Simulation summary

Within r2SCAN meta-GGA, Ca1 Cu2 Ge1 S4 [I222, No. 23] is found to have a hole mass (harmonic mean over directions) of 0.895 m_e.

Within r2SCAN meta-GGA, HgBe4STe4 [R3m] is found to have a hole mass (harmonic mean over directions) of 0.363 m_e.

Be2 Na1 P2 Rb1 [P4mm, No. 99] was studied in r2SCAN meta-GGA (remark: doubtful), where its hole mass (harmonic mean over directions) equals 0.452 m_e.

Within r²SCAN+D3(BJ), As2 Nb1 O10 Ta1 [Amm2, No. 38] is found to have a hole mass (harmonic mean over directions) of 1.699 m_e.